[HSE] PtZrSe4 (#164): calculated E_g^dir = 1.41 eV
[HSE06, of the electrons alone, at long wavelengths] BiAlWO6 (#149): birefringence magnitude = 0.090, index of refraction = 2.260
[r²SCAN] W2CoP3 (#166): cell volume per atom = 13.7 Å³ per atom
[PBEsol with the coupling to phonons] NaSrAu4 (F-43m): electronic heat capacity coefficient γ_el = 6.96 mJ/(mol K²)
[GGA-PBE] CeRuP (#109): cell volume per atom = 19.2 Å³ per atom
[r²SCAN] SrGa2GeO6 (C2/m): net magnetic moment μ = 0.00 μ_B/atom
[r2SCAN+rVV10] Ga2GeS4 (#164): crystal density = 3.78 g/cm³, E_hull (compound itself excluded from the hull) = 85 meV per atom, cohesive energy = 3.79 eV atom⁻¹
[HSE] Mg2ZnTeO6 (#146): net magnetic moment μ = 0.00 μ_B/atom
[r2SCAN+rVV10] Cs2Te2S (#4): net magnetic moment μ = 0.00 μ_B/atom
[r2SCAN, from the optical spectrum] CsHg2 (#74): Drude plasma frequency = 2.76 eV
[GGA-PBEsol] Y2IrH2 (#139): crystal density = 8.52 g/cm³, Fermi-level density of states = 0.35 per eV per atom
[r²SCAN] Os2B3 (#63): cell volume per atom = 9.4 Å³ per atom